[r2SCAN shifted to the HSE06 gap] Na3Li2NpO6 [C2/m]: RI at 589 nm (close to the ab-plane normal) = 1.96, refractive index for 589 nm light polarised parallel to the b-axis = 2.01, index of refraction at 589 nm along a principal axis tilted 6° from a = 2.01